{"compound": "AgIn(Se₀.₃₇₅S₀.₆₂₅)₂", "space_group": "I-42d", "system": "statistically disordered mixed crystal", "method": "HSE06", "computed bandgap [eV]": 1.27}